Simulation summary

Within r2SCAN ΔSCF on r2SCAN+rVV10 geometries, a C atom (in C3H9O4Si; bonded to 3 H and Si) of the adsorbed product of the step O-SiHMe(OEt)* + O3 → O-SiMe(OEt)(OOOH)* (earlier: SiHMe(OEt)2 binds at O-H and loses OEt as EtOH) on OH-terminated α-cristobalite SiO$_2$(101) bearing 4.9 single Si–OH groups per square nanometer (surface coverage 0.61 nm⁻²) (remark: not checked against measurements; the product may have lower forms) is found to have a core-level C 1s binding-energy shift (relative to C bonded to 3 H and Si in gaseous SiHMe(OEt)2) of 0.39 eV, an initial-state part of the C 1s shift (relative to C bonded to 3 H and Si in gaseous SiHMe(OEt)2) of 0.90 eV and a final-state (screening) part of the C 1s shift (relative to C bonded to 3 H and Si in gaseous SiHMe(OEt)2) of -0.51 eV.
a rearranged form of bare monoclinic ZrO2(001), after adsorbing 0.9 HCl per nm² (1.07 nm² cell) was studied in r2SCAN+rVV10, where its mean Bader charge before modification of surface Zr bonded to 1 Cl of the added atoms equals 2.62 e, its mean net atomic charge (Bader) after modification, surface Zr with 1 added Cl neighbors equals 2.64 e, its average initial length of the Zr–O back bonds left unbroken by the modification, for surface Zr atoms that bond to 1 added Cl equals 2.099 angstrom and its post-modification average Zr–O back-bond distance (unbroken bonds) at surface Zr sites with 1 added Cl equals 2.138 angstrom.